Calculated properties

r2SCAN predicts that SrAlSbTe4 (space group P21/c, No. 14) has a calculated Eg (direct) of 1.62 eV.

HSE06+D3 gives platinic oxide (space group Pbcn, No. 60) a calculated Eg (direct) of 2.00 eV, a density ρ of 12.13 g/cc and an energy relative to competing phases of 26 meV atom⁻¹. When PtO2 (P-3m1) is measured, the density is 10.2 g/cm³.